Computed values

With r2SCAN+rVV10, we obtain for the (114) face of tetragonal NbAs (niobium arsenide) in I41md, No. 109 a γ_surf of 2.39 J/m2.